Computed values

| Formula | Case | Method | Remark | Static k value perpendicular to the c-axis at fixed strain | Static dielectric constant along c at fixed strain |
|---|---|---|---|---|---|
| wurtzite-type ZnO containing Sn at 2.08% of cation sites and charge-balancing cation vacancies at 2.08% of cation sites | stress-free, one quasi-random Zn46SnO48 cell | DFT (LDA) | not checked against measurements; the gap is narrow, which makes responses unsure | 9.76 | 10.50 |
| wz-GaN:Sr,Hf with 8.33% Sr and 8.33% Hf as percentages of all cation sites | stress-free, one quasi-random Ga40Sr4Hf4N48 cell | DFT (LDA) | not checked against measurements | 11.00 | 12.88 |
| wz-GaN:Sr,Ge with 4.17% Sr and 4.17% Ge as percentages of all cation sites | stress-free, one quasi-random Ga44Sr2Ge2N48 cell | DFT-HSE06 | not checked against measurements | 9.60 | 10.68 |
| wz-ZnO:Na,In with 16.7% Na and 16.7% In as percentages of all cation sites | stress-free, one quasi-random Zn32Na8In8O48 cell | DFT-HSE06 | not checked against measurements | 8.86 | 9.78 |
| w-ZnO:Cd with Cd at 8.33% of cation sites | (0001) film at -3% biaxial strain, one quasi-random Zn44Cd4O48 cell | DFT-PBEsol | not checked against measurements; the gap is narrow, which makes responses unsure | 10.31 | 10.83 |